Calculated properties

At the HSE06 level, C replacing O (5-fold site) in orthorhombic YAlO₃ (1/24 substitution) shows a calculated largest gap near EF of 2.907 eV, a calculated energy separation between the highest filled and lowest empty states of 2.434 eV, a total spin moment per cell of 2 μ_B and a largest local magnetic moment (spin contribution) of 1.055 μ_B.